Compound	Symmetry	Case	Method	Result
Mg3SbAs	C2/c	-	r²SCAN+rVV10	formation enthalpy -0.60 eV/atom
YHfF7	Ama2	-	r2SCAN	calculated density 5.20 g cm⁻³; energy above the convex hull of competing phases 14 meV per atom; E_coh 6.09 eV/atom
Li5OBr3	Cmmm	-	PBE	cell volume per atom 18.6 Å³ per atom
Pb2HgF6	P31c	gap: HSE06, wavelength: 589, thickness: 500	PBEsol with independent particles and HSE06's gap, at 589 nm	real part of the refractive index at 589 nm (provided the direct gap exceeds the photon energy) 1.97; birefringence Δn at 589 nm for a photon energy below the direct gap 0.020